First-principles data

PBE+U predicts that orthorhombic iron(III) oxide (Cmc2_1) has a max. atomic moment of 3.51 μB, a spontaneous magnetization of 0.00 T and an energy change from FM to the most stable non-FM ordering of -400 meV per magnetic atom. When Fe2O3 (hematite, R-3c) is measured, the ordered moment is 4.9 μB (for Fe, bulk). When Fe2O3 (γ, inverse spinel, Fd-3m) is measured, the saturation magnetisation is 0.519 T.